r2SCAN gives a (111)-oriented surface of Na₂SnSe₂S in C2/m, no. 12 a γ_surf of 0.33 J/m².
r2SCAN predicts that a (110)-oriented surface of Sr₄Zr₃Ti₃O₁₆ in C2, no. 5 has a γ_surf of 1.17 J/m².
r2SCAN+rVV10 gives a (110)-oriented surface of Cd₃₀SnSe₂₄S₈ in P-43m, no. 215 a γ_surf of 0.50 J/m².
r2SCAN gives the (110) surface of Be11Al2Si11P24 in P1 a γ_surf of 1.16 J/m².
r2SCAN predicts that a (041)-oriented surface of ScNi₄Si in Cmmm, no. 65 (NSP calculation) has a γ_surf of 2.14 J/m².
r2SCAN predicts that the (112) surface of MgGa2SiN4 in I-42m (remark: may be polar) has a γ_surf of 2.77 J/m².
r2SCAN gives a (01-12)-oriented surface of Pt₂In₃ in P-3m1, no. 164 a γ_surf of 0.93 J/m².
r2SCAN gives a (331)-oriented surface of TaMnFeSi in F-43m, no. 216 (NSP calculation) (remark: may be polar) a γ_surf of 3.31 J/m².